DFT results

The (111) surface of Cs2IrCl6 in Fm-3m (11.7 Å film) was studied in DFT-PBEsol, where its γ_surf equals 0.1 J m-2.
Within revPBE, Ge1 Ni1 Pt1 Si1 (1 1 0) in P4mm, #99 (t_film = 7.1 Å) (remark: doubtful: it includes the strain energy of another functional's geometry) is found to have a γ_surf of 0.7 J m-2.
Within r2SCAN+D3(BJ)-ATM, F6 Rb1 Sb1 (112̄0) in R3̄, #148 (t_film = 11.6 Å) is found to have a γ_surf of 0.2 J m-2.
dhcp K (101̄0) (t_film = 4.1 Å) was studied in DFT-PBEsol (remark: doubtful: it includes the strain energy of another functional's geometry), where its γ_surf equals 0.1 J m-2. Experiment gives K (bcc, Im-3m) a mean surface energy of 0.149 J/m².
Within DFT-PBE, S1 Si1 Zr1 (1 0 0) in P4/nmm, #129 (t_film = 7.0 Å) (remark: doubtful: it includes the strain energy of another functional's geometry) is found to have a γ_surf of 1.5 J m-2.
Within WC, bcc Nb (0 0 1) (t_film = 8.2 Å) (remark: doubtful: it includes the strain energy of another functional's geometry) is found to have a γ_surf of 2.6 J m-2. As measured, Nb (Im-3m) has a mean surface energy of 2.1 J/m² (high temperature, near melting point).
Within DFT-PBE, Al1 O4 V1 (1 0 0) in I4̄m2, #119 (t_film = 5.5 Å) is found to have a γ_surf of 0.6 J m-2.
Br3 Cs1 Pb1 (1 0 0) in I4/mcm, #140 (t_film = 15.9 Å) was studied in DFT (LDA), where its γ_surf equals 0.2 J m-2.
Within DFT-PBE, C4 Hf1 Mo2 Ti1 (0 1 0) in C2/m, #12 (t_film = 6.2 Å) is found to have a γ_surf of 2.9 J m-2.
Within DFT-r2SCAN, the (11-20) surface of KInS2 in R-3m (5.9 Å film) is found to have a γ_surf of 0.4 J m-2.
Within DFT (LDA), Cr2 Ge6 Mo1 (0 0 1) in C222, #21 (t_film = 6.7 Å) (remark: doubtful) is found to have a γ_surf of 1.7 J m-2.
Ni5 Pt1 (1 0 0) in C2/m, #12 (t_film = 12.2 Å) was studied in SevenNet-l3i5 (machine-learned potential), where its γ_surf equals 2.2 J m-2.
Bi1 Se1 Th1 (1 0 1) in P4/nmm, #129 (t_film = 11.6 Å) was studied in DFT-PBEsol, where its γ_surf equals 0.6 J m-2.
Within MEAM (force field), Al3 Co1 Ni2 (0 1 0) in P2₁/m, #11 (t_film = 8.0 Å) is found to have a γ_surf of 1.5 J m-2.
The (010) surface of Pb5SSe2Te2 in R3m (6.6 Å film) was studied in DFT-PBEsol, where its γ_surf equals 0.5 J m-2.
Within MACE-MPA-0+D3(BJ) (machine-learned potential), N1 Nb1 (1 1 0) in I4₁md, #109 (t_film = 9.3 Å) is found to have a γ_surf of 3.3 J m-2.